Calculated properties

formula, space group, functional, enthalpy of formation [eV/atom], observed
NbO, P-6m2, OFR2, -1.62, "NbO (Pm-3m): formation enthalpy = -405.8 kJ/mol, or -2.103 eV/atom (298 K)"